Simulation summary

Rb4HgSb2 (space group R-3m) by DFT-HSE06 -> calculated energy band gap 1.33 eV
Ta2MoN3 (tantalum molybdenum nitride) (space group R32) by DFT-r2SCAN -> minimum optical phonon frequency ω_min at the Γ point (imaginary modes negative) 195.9 cm⁻¹